DFT results

At the RPBE at r2SCAN's lattice level, the (Sn<sub>Si</sub>–B<sub>Si</sub>) defect complex in Si (silicon) (charge -1, C3v symmetry) shows a ⟨d(B–Si)⟩ (defect B, 3 neighbors, 64-site cell, 1 k-point) of 2.054 Å.